Calculations on the (11-20) surface of MgCd2Se2Te (space group P3m1) (4.4 Å film) with HSE06 hybrid DFT yield an E_vac − E_CBM of 3.22 eV.
With r2SCAN meta-GGA, we obtain for a 2D form of Ge4Se3Te (space group No. 11) (layer number N = 1) an E_vac − E_CBM of 3.29 eV.
Calculations on a (010)-oriented Tl2Cu2ZrS4 surface (space group No. 12) (slab thickness = 5.6 Å) with DFT (PBEsol) yield an E_vac − E_CBM of 3.74 eV.
Calculations on a (11-20)-oriented ZnIn4P4S surface (space group No. 160) (slab thickness = 8.2 Å) with DFT (PBEsol) yield an E_vac − E_CBM of 4.02 eV.
With r2SCAN meta-GGA, we obtain for the (11-20) surface of TiSiC2 (space group P3m1) (8.1 Å film) an E_vac − E_CBM of 3.20 eV.
With rev-vdW-DF2, we obtain for a thin film exposing the (11-20) face of PbSnTe2 (~9 Å thick ({110} of the parent cubic lattice), outermost Te replaced by Se) an E_vac − E_CBM of 3.92 eV.
With BEEF-vdW, we obtain for a (11-20) film of FrLuSe2 (about 8 Å thick (on the ordered crystal's own axes)) an E_vac − E_CBM of 2.52 eV.
Calculations on a (100)-oriented PbO2 surface (space group No. 12) (slab thickness = 7.8 Å) with DFT (PBEsol) yield an E_vac − E_CBM of 7.04 eV.
With HSE06 hybrid DFT, we obtain for a sheet of CrSCl (space group P3m1) (2 layers) (remark: doubtful) an E_vac − E_CBM of 5.44 eV.
Calculations on a (100)-oriented AgSbS2 surface (space group No. 62) (slab thickness = 6.2 Å) with HISS yield an E_vac − E_CBM of 5.20 eV.
With r2SCAN meta-GGA, we obtain for a (010)-oriented ScAgSnS3 surface (space group No. 63) (slab thickness = 13.7 Å) an E_vac − E_CBM of 4.19 eV.
With DFT (PBEsol), we obtain for a (110)-oriented antifluorite Li2S surface (slab thickness = 4.0 Å) an E_vac − E_CBM of 1.79 eV.
With DFT (PBEsol), we obtain for the (11-20) surface of KLi2As (space group R-3m) (11.0 Å film) an E_vac − E_CBM of 3.26 eV.
Calculations on the (100) surface of Cs2PbCl2Br2 (space group I4/mmm) (11.2 Å film) with DFT-LDA yield an E_vac − E_CBM of 2.68 eV.
Calculations on a (001)-oriented MnSe2O5 surface (space group No. 15) (slab thickness = 12.7 Å) with HSE06 hybrid DFT yield an E_vac − E_CBM of 2.55 eV.
Calculations on a (100)-oriented Li2BaGeO4 surface (space group No. 121) (slab thickness = 5.4 Å) with HISS+SOC yield an E_vac − E_CBM of 2.08 eV.
Calculations on a (010)-oriented MgZn3S4 surface (space group No. 8) (slab thickness = 3.8 Å) with HISS yield an E_vac − E_CBM of 2.70 eV.
Calculations on a (11-20)-oriented CsLaTe2 surface (space group No. 166) (slab thickness = 11.7 Å) with DFT (PBEsol) yield an E_vac − E_CBM of 2.72 eV.
Calculations on a 2D form of Bi2Sb2S3Se3 (space group No. 26) (2L) with mBEEF (remark: doubtful) yield an E_vac − E_CBM of 4.58 eV.
With HISS+SOC, we obtain for a 2D form of Ga2TeSe (space group No. 62) (2L) an E_vac − E_CBM of 3.68 eV.
With BLYP, we obtain for the (100) surface of KNaMoO2F4 (space group P4/nmm) (6.0 Å film) an E_vac − E_CBM of 4.29 eV.
Calculations on V_S⁰ in a sheet of HfSn2S2Se4 (27-atom simulation cell) with HSE06 hybrid DFT (remark: doubtful) yield an E_vac − E_CBM of 5.06 eV.
Calculations on a 2D form of PtTeSe4 (space group No. 2) (3L) with HSE06+D3(BJ) yield an E_vac − E_CBM of 4.72 eV.
With r2SCAN meta-GGA, we obtain for a (100)-oriented SrCaSb surface (space group No. 139) (slab thickness = 4.8 Å) an E_vac − E_CBM of 2.15 eV.
Calculations on a (11-20)-oriented KIrS2 surface (space group No. 164) (slab thickness = 3.7 Å) with HSE12+SOC yield an E_vac − E_CBM of 2.70 eV.
Calculations on a (10-10)-oriented PbAl2ZrO6 surface (space group No. 164) (slab thickness = 11.9 Å) with DFT (PBEsol) yield an E_vac − E_CBM of 3.12 eV.
With DFT-LDA, we obtain for a neutral Sn vacancy in a sheet of LiSnBr3 (20-atom cell) (remark: doubtful) an E_vac − E_CBM of 5.49 eV.
Calculations on a (110)-oriented HfV2O6 surface (space group No. 12) (slab thickness = 9.7 Å) with HSE06 hybrid DFT yield an E_vac − E_CBM of 3.73 eV.
Calculations on a (110)-oriented CdHgTe2 surface (space group No. 122) (slab thickness = 6.9 Å) with DFT (PBEsol) yield an E_vac − E_CBM of 3.95 eV.
With EV93, we obtain for the (100) surface of In2STe2 (space group Imm2) (6.5 Å film) an E_vac − E_CBM of 3.58 eV.
Calculations on a (010)-oriented Ag2SiTe3 surface (space group No. 9) (slab thickness = 6.6 Å) with r²SCAN+D3(BJ)-ATM yield an E_vac − E_CBM of 5.09 eV.
Calculations on a (11-20)-oriented KZnP surface (space group No. 194) (slab thickness = 6.1 Å) with DFT (PBEsol) yield an E_vac − E_CBM of 2.91 eV.